When In36TcTe18Se17 [P3m1] is calculated with DFT (r2SCAN), the B0 is 21 GPa.

When a MnPt6Cu(111) slab [Fm-3m] is calculated with DFT (r2SCAN) (remark: on the Pt3Cu side of (111), next to Pt), the r2SCAN E_act for CH4_ads dissociation is 0.77 eV, the dissociative adsorption barrier of gas-phase CH4 (r2SCAN) is 0.687 eV and the TS energy for CH4 bond scission calculated with the r2SCAN meta-GGA is 0.69 eV.

We ran DFT (r2SCAN) on YHf3N4 [R-3m] and found that its weighted surface energy of the Wulff shape is 1.577 J/m2, its fraction of the Wulff shape covered by the predominant {hkl} family is 89 %, its particle flatness (Wulff model) is 1.03, its elongation of the equilibrium crystal habit is 1, its ECS sphericity is 0.82 and its E_form (5 nm NP) is -1.748 eV/atom.

We ran r2SCAN+rVV10 on the (01-12) surface of HgSn2As2 [R-3m] and found that its surface energy is 0.53 J/m2.

We ran DFT (PBEsol) on Hf15RuGe16 [Cm] and found that its G-modulus is 62 GPa and its Young's modulus is 162 GPa.

We ran DFT (r2SCAN) on the (110) surface of MnO2 [I4/m] and found that its ionization potential is 7.42 eV.

We ran DFT (r2SCAN) on the (010) surface of IrIn [C2/m] and found that its surface energy is 1.32 J/m2.

We ran DFT (r2SCAN) on La4Al2O [I4/mmm] and found that its area fraction of {001} facets in the Wulff shape is 26.8 %.

When Mg4HgCd11Te16 [I-42m] is calculated with HSEsol, the formation energy is -0.64 eV/atom.

When a dilute Ru solute in Nb2C [P-3m1] is calculated with DFT (r2SCAN), the ΔH_sol(Ru on Nb site) is 1.00 eV, the solution energy of Ru on the Nb site at saturation is 1.37 eV and the volume change per Ru atom substituting for Nb is -4.3 Å^3.

We ran DFT (r2SCAN) on Ca16PtSi7O32 [P1] and found that its net magnetization is 0.00 Bohr magnetons per atom.

We ran r2SCAN+rVV10 on Ge4Te3Se [P2/c] and found that its formation energy is -0.05 eV/atom.

When SnSiSe2 [Pmc2_1] is calculated with optB86b-vdW, the net magnetization is 0.00 Bohr magnetons per atom.

When LaHg2Bi [P4/mmm] is calculated with r2SCAN+rVV10, the B0 is 54 GPa.

Measurements on Cu2ZnSiTe4 (stannite, I-42m) find a band gap of 1.47 eV (300 K, direct). Measurements on Cu2ZnSiTe4 (tetragonal, I-42m) find a band gap of 1.47 eV. We ran hybrid DFT (HSE06) on Cu2ZnSiTe4 [I-4] and found that its calculated direct band gap is 1.48 eV and its calculated band gap including spin-orbit coupling is 1.05 eV.

When LiTa11Si24 [C2] is calculated with DFT (PBEsol), the net magnetization is 0.00 Bohr magnetons per atom.

When a HfRu3Ga2(0001) slab [P-3m1] is calculated with DFT (r2SCAN), the surface energy is 2.42 J/m2.

When SrTa2Nb2O6 [P4/mmm] is calculated with DFT (r2SCAN), the formation energy is -2.66 eV/atom.

When AlGe [Pbca] is calculated with DFT (r2SCAN), the net magnetization is 0.00 Bohr magnetons per atom.

When TaNi5Cu2 [I4/mmm] is calculated with DFT (r2SCAN), the average vacancy-set energy is 1.69 eV.

When VW12Mo11O48 [Cmmm] is calculated with r2SCAN+U, the G-modulus is 100 GPa and the Young's modulus is 262 GPa.

We ran r2SCAN, against HSE06's band edges on interstitial O in Ba2Si5N8 [Pmn21] and found that its donor ionisation energy (EC − ED) is 3.39 eV, its energy of the defect's acceptor level (E_VBM = 0) is 2.07 eV and its ionization energy of the deepest defect level, measured from the nearer band edge is 2.06 eV.

We ran the study of a defect (r2SCAN+rVV10, against HSE06's band edges) on interstitial bromine in BeGeSb2 [I-42d] and found that its energy of formation of the defect with the Fermi energy at the gap centre, in the growth limit that favours it is 3.78 eV and its energy to form the interstitial from its elemental reservoir at a mid-gap Fermi level is 2.07 eV.

We ran DFT (r2SCAN) on a Hf2TaGe2(100) slab [P4/mbm] and found that its work function φ is 4.01 eV.